Simulation summary

Within scalar-relativistic r2SCAN, an isolated neutral P–Se atom pair (unrestricted formalism, lowest electronic state obtained) is found to have a total spin squared ⟨S²⟩ at an interatomic distance of 1.1 Å of 0.76, a total spin squared ⟨S²⟩ at an interatomic distance of 1.2 Å of 0.76, a total spin squared ⟨S²⟩ at an interatomic distance of 1.3 Å of 0.76, a total spin squared ⟨S²⟩ at an interatomic distance of 1.4 Å of 0.76, a total spin squared ⟨S²⟩ at an interatomic distance of 1.5 Å of 0.76 and a total spin squared ⟨S²⟩ at an interatomic distance of 1.6 Å of 0.76. Within HISS, an interstitial nitrogen atom in 4H-SiC (total spin moment of 1 μB in the 0 charge state and 0 μB in the -1 charge state, with a metastable structure in the 0 charge state) is found to have a mass-weighted atomic displacement between the relaxed 0 and -1 charge states of 4.72 amu^½ Å and a largest atom displacement on changing charge state, 0/-1 of 0.64 angstrom.